crystal, system, functional, remark, result
rutile TiO2 with 1 Sr for Ti and 2 Ta for Ti in 8 formula units, "lowest arrangement found, stress-free, space group Cm", r²SCAN+rVV10, not checked against measurements, share of O in the valence band edge 0.98; share of Ti in the conduction band edge 0.88; share of Ta in the conduction band edge 0.07; share of O in the conduction band edge 0.05
"anatase TiO2:Mg (1 Mg replacing Ti, 1 O vacancy, 12-formula-unit cell)", "relaxed to zero stress, lowest-energy configuration sampled, SG P1", r²SCAN+rVV10, not checked against measurements, share of O in the valence band edge 0.97; share of Ti in the conduction band edge 0.94; share of O in the conduction band edge 0.06
TiO2 (rutile), "(001)-oriented film under 0% biaxial strain, space group P42/mnm", r²SCAN+rVV10, not checked against measurements, share of O in the valence band edge 0.97; share of Ti in the conduction band edge 0.96
a (111) superlattice of perovskite SrTiO3 and BaTiO3, "1 and 1 cation planes in turn, stress-free, space group R3m", r²SCAN+rVV10, not checked against measurements, share of O in the valence band edge 0.99; share of Ti in the conduction band edge 0.91; share of O in the conduction band edge 0.07